Computed values

According to DFT-LDA, the (010) surface of orthorhombic NiGe (space group Pnma) (5.2 Å film) has a mean density of states in a window of roughly ±0.4 eV centred on E_F of 0.546 states/eV per atom.
According to PBE+D3, hexagonal magnesium diboride has a mean density of states in a window of roughly ±0.4 eV centred on E_F of 0.216 states/eV per atom.